Computed values

According to LDA, NiPt5 (space group P4/mmm) (remark: doubtful) has a magnetic moment per atom of 0.10 μB/atom.
At the LDA level, HfCrAl6 (space group P4/mmm) shows a formation energy from the elements of -0.26 eV/atom.